Compound & Symmetry & System & Functional & Remark & V/N [Å^3/atom] \\
\hline
orthorhombic Li4CuNF2 & Immm & - & DFT (r2SCAN) & - & 11.8 \\
tetragonal Sr2EuCaMg2 & I4/mmm & - & MACE-MPA-0 (machine-learned potential) & not the ground state & 39.2 \\
rhombohedral BeZnS2 & R3m & (0001) in-plane biaxial strain of +1.6% & DFT-PBEsol & - & 17.0 \\
orthorhombic BaAg2SnTe4 & I222 & - & hybrid DFT (HSE06) & - & 35.0 \\
orthorhombic ordered Zr0.5Ti0.5Si & Amm2 & - & r2SCAN+SOC & - & 16.3 \\
hexagonal La2Pd2GeAs & P-6m2 & - & PET-OMAD-S (machine-learned potential) & - & 21.9 \\
Li2MgSnS4 & P2/m & - & DFT-PBEsol & - & 17.6 \\
hexagonal Na3Ba3AsSb2 & P-62m & - & DFT (LDA) & - & 31.8 \\
orthorhombic Sc4Sb2AsTe & Cmmm & - & DFT (r2SCAN) & - & 24.2 \\
K2GaO2F & P-3m1 & - & BEEF-vdW & - & 14.5 \\
In3Te4 & R-3m & -0.75% uniaxial strain along [1-100] & BEEF-vdW & - & 33.4 \\
orthorhombic Zr2TiGeO8 & C222 & - & DFT (r2SCAN) & - & 12.6 \\
cubic MgIr2In & Fm-3m & - & PET-OMat-S (machine-learned potential) & - & 16.2 \\
tetragonal CdNbAu2 & P4/mmm & - & DFT-PBEsol & - & 17.6 \\
Rh3Ir & Pm-3m & - & DFT (r2SCAN) & - & 13.8 \\
orthorhombic CaLaCd2Si2 & Imm2 & - & AM05 & doubtful: it relaxed to a cell whose proportions differ from the given one's by over 8% & 23.1 \\